Simulation summary

Task: estimate the DFT-r2SCAN result for Ti6BeGe2 in P-62m.
Answer: total magnetic moment per atom 0.00 Bohr magnetons per atom

Q: What does r2SCAN+rVV10 give for a Na(110) [Im-3m]/AlN(10-10) [P63mc] stack, fit 2?
A: The minimum distance across the interface d_min is 2.50 Å and the interface dipole Δ is -0.663 eV.

Q: What does r2SCAN+rVV10 give for Ru(0001) on BaO(001) (rock salt structure) (remark: this method failed a lab check: a work of adhesion's change between two substrates)?
A: The interfacial work of separation is 0.950 J/m², the interfacial work of adhesion (bounded above by 2γ of the metal) is 0.949 J/m² and the contact angle is 135 °.

Q: What does HSE06 with spin–orbit coupling give for Ge/Al0.5625Ga0.4375As0.875Sb0.125 on GaAs(110)?
A: The valence-band edge of Ge above that of Al0.5625Ga0.4375As0.875Sb0.125 is 0.699 eV, the calculated band gap Eg of Ge is 0.711 eV and the calculated band gap Eg of Al0.5625Ga0.4375As0.875Sb0.125 is 1.62 eV.

Task: estimate the r2SCAN+rVV10 with HSE06 band edges result for the Ni3N(0001) [P6322]/AlSb(111)A [F-43m] contact, fit 3 (remark: this method failed a lab check: a barrier's change between two metals on one substrate).
Answer: barrier height ΦBn 0.758 eV and barrier height ΦBp 0.796 eV

Task: estimate the r2SCAN+rVV10 result for a Na2O(111) [Fm-3m]/ScAl3N4(010) [Cm] [wurtzite (11-20)] stack.
Answer: interfacial work of separation 0.799 J/m², minimum distance across the interface d_min 1.98 Å and interface dipole Δ -0.889 eV

Task: estimate the DFT-PBEsol result for Ba4PbTi3O12 in Pm.
Answer: modulus of rigidity 75 GPa and E 187 GPa

Q: What does r2SCAN+rVV10 with HSE06 band edges give for the HfGe2(001) [Cmcm]/ZnF2(100) [P42/mnm] contact (remark: this method failed a lab check: a barrier's change between two metals on one substrate)?
A: The barrier height ΦBn is 0.673 eV and the barrier height ΦBp is 5.48 eV.

Task: estimate the r2SCAN+rVV10 with HSE06 band edges result for Si2CN4(100) [Aea2] grown on ZnSnAs2(110) [I-42d].
Answer: valence-band edge of Si2CN4 above that of ZnSnAs2 -1.68 eV and conduction-band edge of Si2CN4 above that of ZnSnAs2 3.45 eV

Task: estimate the r2SCAN+rVV10 result for a NbGa3(001) [I4/mmm]/SrS(100) [Fm-3m] stack (remark: this method failed a lab check: work of separation).
Answer: interfacial work of separation 0.668 J/m²

Q: What does DFT-r2SCAN give for Hf3InO in Pm-3m (remark: the crystal is unstable)?
A: The exothermicity of the reaction with Mg(s) is 1.65 eV per Mg atom.

Q: What does r2SCAN+rVV10 with HSE06 band edges give for ZnWO4(010) [P2/c] grown on ZnO2H2(101) [P212121], fit 2?
A: The valence-band edge of ZnWO4 above that of ZnO2H2 is -0.296 eV and the conduction-band edge of ZnWO4 above that of ZnO2H2 is -0.871 eV.

Q: What does r2SCAN+rVV10 give for monolayer MoSSe (Se side down) on IrO2(110)?
A: The unrelaxed work of adhesion is 0.439 J/m², the interfacial spacing is 2.44 Å, the contact work function is 6.06 eV and the shift of the vacuum level caused by the 2D overlayer is 0.0883 eV.

Q: What does r2SCAN+rVV10 with HSE06 band edges give for Fm-3m SrF2(110) on Pnma CaSnO3(001)?
A: The valence-band edge of SrF2 above that of CaSnO3 is -1.88 eV and the conduction-band edge of SrF2 above that of CaSnO3 is 2.99 eV.

Task: estimate the r2SCAN+rVV10 result for a BaNb7O9(001) [P4/mmm]/SrS(100) [Fm-3m] stack.
Answer: minimum distance across the interface d_min 2.53 Å and interface dipole Δ -0.0541 eV

Task: estimate the r2SCAN+rVV10 result for monolayer WSe2 on NiTe2.
Answer: unrelaxed work of adhesion 0.295 J/m², interfacial spacing 3.56 Å, contact work function 4.66 eV and shift of the vacuum level caused by the 2D overlayer -0.109 eV

Task: estimate the r2SCAN+rVV10 result for 1L Sb2Te3 on a ZrSiSe electrode.
Answer: unrelaxed work of adhesion 0.322 J/m², interfacial spacing 3.18 Å, contact work function 4.89 eV and shift of the vacuum level caused by the 2D overlayer -0.130 eV

Q: What does r2SCAN+rVV10 give for a TaN(10-11) [P-62m]/BN(100) [F-43m] stack, fit 2 (remark: this method failed a lab check: work of separation)?
A: The interfacial work of separation is 4.47 J/m².

Task: estimate the HSE06 with spin–orbit coupling result for a Ge0.9375Si0.0625/Sn0.0625Si0.9375 heterostructure, coherently strained to (001)-oriented Si.
Answer: conduction-band edge of Sn0.0625Si0.9375 above that of Ge0.9375Si0.0625 -0.384 eV, valence-band edge of Ge0.9375Si0.0625 above that of Sn0.0625Si0.9375 0.732 eV, calculated band gap Eg of Ge0.9375Si0.0625 0.498 eV and calculated band gap Eg of Sn0.0625Si0.9375 0.846 eV

Task: estimate the r2SCAN+rVV10 result for a TiGe2(010) [Fddd]/BN(111)B [F-43m] stack (remark: this method failed a lab check: work of separation).
Answer: interfacial work of separation 2.02 J/m²

Task: estimate the r2SCAN+rVV10 result for a SrZrO3(010) [Pnma]/BaTiO3(100) [Amm2] stack.
Answer: interfacial work of separation 3.10 J/m², minimum distance across the interface d_min 1.92 Å and interface dipole Δ -2.85 eV

Task: estimate the r2SCAN+rVV10 with HSE06 band edges result for MgAl2O4(111) [Fd-3m] grown on Ca2SnO4(010) [Pbam].
Answer: valence-band edge of MgAl2O4 above that of Ca2SnO4 -1.10 eV and conduction-band edge of MgAl2O4 above that of Ca2SnO4 1.70 eV

Q: What does r2SCAN+rVV10 with HSE06 band edges give for Cu(111) on SnO2-ended BaSnO3(001) (cubic perovskite structure)?
A: The barrier height ΦBn is 0.0772 eV.

Q: What does DFT-r2SCAN give for L12 LuAl3 in Pm-3m?
A: The mean atomic volume is 18.0 Å^3/atom.

Q: What does a dielectric-dependent hybrid with spin–orbit coupling give for La0.5Y0.5LuO3/LaYO3 on LaYO3(001)?
A: The valence-band edge of La0.5Y0.5LuO3 above that of LaYO3 is 0.264 eV, the calculated band gap Eg of La0.5Y0.5LuO3 is 6.11 eV and the calculated band gap Eg of LaYO3 is 6.86 eV.

Q: What does r2SCAN+rVV10 give for a TaSi2(0001) [P6422]/CaO(100) [Fm-3m] stack?
A: The minimum distance across the interface d_min is 2.06 Å and the interface dipole Δ is 2.93 eV.

Task: estimate the a dielectric-dependent hybrid with spin–orbit coupling result for a CaGe0.5Sn0.5O3/PbTiO3 heterostructure, coherently strained to (001)-oriented CaTiO3 (remark: this method failed a lab check: barrier for electrons).
Answer: conduction-band edge of PbTiO3 above that of CaGe0.5Sn0.5O3 -0.754 eV

Task: estimate the r2SCAN+rVV10 result for an InP(100) [F-43m]/ThOTe(001) [P4/nmm] stack.
Answer: interfacial work of separation 0.549 J/m², minimum distance across the interface d_min 3.08 Å and interface dipole Δ 0.101 eV

Q: What does r2SCAN+rVV10 give for a GaSb(110) [F-43m]/BaS(100) [Fm-3m] stack?
A: The interfacial work of separation is 0.324 J/m², the minimum distance across the interface d_min is 2.41 Å and the interface dipole Δ is 1.51 eV.

Q: What does r2SCAN+rVV10 give for a FePt(001) [P4/mmm]/CaZrO3(100) [Pnma] stack (remark: this method failed a lab check: work of separation)?
A: The interfacial work of separation is 2.06 J/m².

Q: What does r2SCAN+rVV10 give for a LiH(100) [Fm-3m]/Cu3NbS4(100) [P-43m] stack?
A: The minimum distance across the interface d_min is 1.55 Å.

Task: estimate the r2SCAN+rVV10 with HSE06 band edges result for CaSe(100) [Fm-3m] grown on Sb2Se3(100) [Pnma].
Answer: valence-band edge of CaSe above that of Sb2Se3 0.342 eV and conduction-band edge of CaSe above that of Sb2Se3 1.85 eV